sapphire (aluminium oxide), Ge_{Al}–C_{Al} center, charge -1, spin 1/2, about C3 symmetry, nucleus: Al with 6 O at 1.89 to 1.94 Å, 2.95 Å from the atom with the most spin by PBEsol on HSE06 geometries (remark: this charge is never the stable one; the isotropic part lacks core polarization) -> isotropic component of the aluminum-27 hyperfine interaction -7.00 MHz, ²⁷Al dipolar hyperfine coupling b (A∥ = a_iso + 2b) 1.24 MHz
wurtzite AlN (P63mc), Zr on Al's site next to Zr on Al's site, charge -1, spin 1/2, about Cs symmetry, nucleus: Al with 4 N at 1.83 to 1.90 Å, 3.25 Å from the atom with the most spin, mean of 2 alike by PBEsol on HSE06 geometries (remark: the isotropic part lacks core polarization) -> isotropic component of the aluminum-27 hyperfine interaction 18.4 MHz, ²⁷Al dipolar hyperfine coupling b (A∥ = a_iso + 2b) 1.10 MHz